## BaPdSnSi2 in I4mm, Cd substituting for Pd, 1 in 5
r²SCAN results
length of lattice vector a: 4.674 Å
length of lattice vector c: 10.58 Å
average nearest-neighbor distance at the 5-coordinate dopant site: 2.807 Å
ΔV/V (per-atom volumes): 2.564 %

## TaIrNiZn in I-4m2
r²SCAN results
length of lattice vector a: 3.902 Å
length of lattice vector c: 7.285 Å

## MgVO$_{2}$ in C2/m, magnesium-site yttrium ($\mathrm{Y_{Mg}}$), on 1 of 8 sublattice sites
r²SCAN results
length of lattice vector a: 5.142 Å
cell parameter along the b axis: 3.083 Å
length of lattice vector c: 5.292 Å
average nearest-neighbor distance at the 6-coordinate dopant site: 2.260 Å
ΔV/V (per-atom volumes): 3.183 %

## Bi$_{4}$As$_{2}$S$_{3}$ in P-3m1, sulfur-site bromine (BrS) (3-fold site), on 1 of 12 sublattice sites
r2SCAN+D3(BJ) results
length of lattice vector a: 4.142 Å
length of lattice vector c: 16.20 Å
average nearest-neighbor distance at the 3-coordinate dopant site: 3.046 Å
ΔV/V (per-atom volumes): 1.775 %